crystal	method	remark	interlayer distance at the interface [Å]
palladium(111)/nickel disilicide (110)	r²SCAN+rVV10	-	1.88
aluminum(001)/tellurium dioxide (101)	r²SCAN+rVV10	the interface didn't stay intact	0.57
ruthenium(0001)/4H-structured silicon carbide (10−10)	r²SCAN+rVV10	-	1.72
platinum(001)/ceria(110)	r²SCAN+rVV10	-	2.14
gold(111)/scandium phosphate (100)	r²SCAN+rVV10	-	2.49
titanium(0001)/Ti-terminated Ti2AlC(0001)	r²SCAN+rVV10	-	2.52
ruthenium(0001)/zinc oxide (10−10)	r²SCAN+rVV10	-	2.04
rhenium(0001)/calcium molybdate (001)	r²SCAN+rVV10	the interface didn't stay intact	1.05
Sb(0001) on HfC(110) (rock salt structure)	r²SCAN+rVV10	-	1.65
platinum(001)/magnesium tungstate (−111)	r²SCAN+rVV10	-	1.87
hafnium(0001)/calcium molybdate (112)	r²SCAN+rVV10	the interface didn't stay intact	0.78
nickel(111)/calcium molybdate (001)	r²SCAN+rVV10	-	1.53
gold(001)/corundum-structured alumina(0001)	r²SCAN+rVV10	-	2.26
Ta(110) on HfSiO4(100) (zircon structure)	r²SCAN+rVV10	-	1.82
silver(001)/β-gallia-structured gallium oxide (010)	r²SCAN+rVV10	-	2.07
palladium(111)/lithium chloride (110)	r²SCAN+rVV10	-	2.45
iridium(111)/beryllium oxide (10−10)	r²SCAN+rVV10	-	2.43
tantalum(110)/Hf-terminated strontium hafnate (010)	r²SCAN+rVV10	-	2.23
nickel(001)/O-terminated PtCoO2(0001)	r²SCAN+rVV10	-	1.75
tin(100)/corundum-structured gallium oxide (01−12)	r²SCAN+rVV10	-	2.24
palladium(001)/niobium nitride (110)	r²SCAN+rVV10	-	1.98
iridium(001)/rhenium trioxide (110)	r²SCAN+rVV10	-	1.44
lead(111)/diamond-structured carbon(110)	r²SCAN+rVV10	-	2.07
ruthenium(0001)/strontium hafnate (001)	r²SCAN+rVV10	-	1.68
cobalt(0001)/yttrium orthosilicate (001)	r²SCAN+rVV10	-	1.48
Cu(111) on SnO2(100) (rutile structure)	r²SCAN+rVV10	-	1.63
osmium(0001)/cadmium fluoride (110)	r²SCAN+rVV10	-	2.15
CuAu(101)/polar orthorhombic hafnia-structured hafnium oxide (110)	r²SCAN+rVV10	-	2.14
copper(001)/tantalum(V) nitride (110)	r²SCAN+rVV10	-	1.64
Sr(001) on CaF2(111) (fluorite structure)	r²SCAN+rVV10	-	2.41
silver(111)/gallium nitride (11−20)	r²SCAN+rVV10	-	2.19
Os(0001) on Ta2O5(110) (B-type pentoxide structure)	r²SCAN+rVV10	-	2.16